Computed values

We ran r²SCAN+rVV10 on rev-vdW-DF2 geometries on an ordered monolayer of the phosphonic acid C8H19O3P (R-PO(OH)2 → RPO3H* + H*, R = octyl, H* on a surface anion) on clean β-Ga2O3 (010) surface (packing density 1.46 molecules/nm², 1 per supercell) (remark: not checked against measurements; the uncoated surface has a lower, rebuilt form; protons moved, so the layer isn't quite the equation's product) and found that its SAM formation energy per molecule vs the unfunctionalized surface and gas-phase precursor (negative if exothermic) is -5.55 eV.